First-principles data

free-standing (011) slab of polar orthorhombic (Pca21) Hf0.5Zr0.5O2 with 8 cation layers, 3 HCl adsorbed for every 37 Å² of each face, alternately stacked Hf and Zr planes, polar direction parallel to c
functional: r2SCAN+rVV10
remark: not checked against measurements; it may have no barrier to the lower form; some molecules are loosely bound and turn easily; sensitive to the arrangement of H; only metastable
vacuum level difference between the polar faces (positive minus negative): -0.62 eV

6-cation-layer free-standing (0001) slab of hexagonal wurtzite ZnO (P63mc), cell: 2×2, cell area: 36 Å², adsorbates per cell: 4 × (Cl⁻ on positive face + H⁺ on negative face)
functional: LDA on r2SCAN+rVV10 geometries
remark: not checked against measurements; some molecules are loosely bound and turn easily; sensitive to the arrangement of H
vacuum level difference between the polar faces (positive minus negative): 3.06 eV

free-standing (101) slab of polar orthorhombic (Pca21) ZrO2 with 8 cation layers, polar c axis, 1×2 supercell, 3 F⁻ adsorbed on the positive surface and as many O replaced by F on the negative surface per 74 Å² cell
functional: r2SCAN+rVV10
remark: not checked against measurements
vacuum level difference between the polar faces (positive minus negative): 0.14 eV